{"compound": "Au4CePd7", "space_group": "P-1, triclinic", "method": "DFT-r2SCAN", "atomic volume [Å3/atom]": 16.7}
{"compound": "O11Ta2W2", "space_group": "R-3m, rhombohedral", "method": "DFT-r2SCAN", "electronic dielectric permittivity ε_el (r2SCAN meta-GGA)": 4.02}
{"compound": "Cu2Se2SnTe2Zn", "space_group": "C2, monoclinic", "method": "DFT-HSE06", "calculated energy gap [eV]": 0.67}
{"compound": "Br4NbRbS", "space_group": "C2, monoclinic", "method": "DFT-r2SCAN", "heat of formation [eV/atom]": -1.33}
{"compound": "Cd2Mg2Se3Te", "space_group": "C2, monoclinic", "system": "Sb_Se center", "method": "the study of a defect (r²SCAN+rVV10, against HSE06's band edges, with one trapped carrier's self-interaction removed)", "formation energy of the defect with the Fermi level at mid-gap, under growth conditions that favour it [eV]": 1.42, "defect formation energy at mid-gap on the lowest-energy site under the most favorable growth conditions [eV]": 1.42}
{"compound": "AlCuLiMg", "space_group": "F-43m, cubic", "system": "(111)-oriented surface", "method": "DFT-PBEsol", "γ_surf [J/m2]": 1.05}
{"compound": "ClO2PbSb", "space_group": "Cmcm, orthorhombic", "method": "DFT-r2SCAN", "electronic dielectric permittivity ε_el (r2SCAN meta-GGA)": 5.28}
{"compound": "BW3", "space_group": "Cmcm, orthorhombic", "system": "(041)-oriented surface", "method": "DFT-r2SCAN", "γ_surf [J/m2]": 3.33}
{"compound": "Ca2OTe", "space_group": "P4/nmm, tetragonal", "method": "r²SCAN+rVV10", "shear modulus of elasticity [GPa]": 23, "Young's modulus [GPa]": 60}
{"compound": "CSe2Ti6", "space_group": "C2/m, monoclinic", "method": "DFT-r2SCAN", "calculated density [g/cm3]": 5.69, "energy relative to competing phases [meV per atom]": 13, "crystal binding energy relative to isolated atoms [eV/atom]": 5.40, "density of states at the Fermi level [per eV per atom]": 0.65}
{"compound": "B4MoTi3", "space_group": "Amm2, orthorhombic", "method": "a learned potential, on slabs that it relaxed and DFT didn't", "area-weighted surface energy of the Wulff shape (MLIP-relaxed slabs, no DFT relaxation) [J/m2]": 3.49, "area fraction of the dominant facet family in the Wulff shape (MLIP-relaxed slabs, no DFT relaxation) [%]": 36, "flatness of the Wulff construction from slabs optimized with a machine-learned interatomic potential and not with DFT": 1.049, "Wulff shape elongation (MLIP-relaxed slabs, no DFT relaxation)": 1.04, "ECS sphericity from MLFF-relaxed slabs without DFT relaxation": 0.96}
{"compound": "Bi2Pd3Te2", "space_group": "C2/m, monoclinic", "method": "DFT-r2SCAN", "atomic volume [Å3/atom]": 24.1}
{"compound": "Gd2O5Ti", "space_group": "Pnma, orthorhombic", "method": "DFT-r2SCAN", "shear modulus of elasticity [GPa]": 66, "Young's modulus [GPa]": 172}
{"compound": "Hf3ZrC2", "space_group": "R-3m", "method": "DFT-r2SCAN", "surface formation energy of the most favourable termination of the easiest face at the C-rich extreme [J/m2]": 1.79, "work function of the most stable termination of the lowest-energy surface in the C-rich limit [eV]": 4.58}
{"compound": "CaCu3Ni2", "space_group": "P6/mmm, hexagonal", "method": "DFT-r2SCAN", "atomic volume [Å3/atom]": 14.0}
{"compound": "AuSbSr2", "space_group": "Fm-3m, cubic", "system": "(111)-oriented surface", "method": "r²SCAN+rVV10", "remark": "may be polar", "γ_surf [J/m2]": 0.74}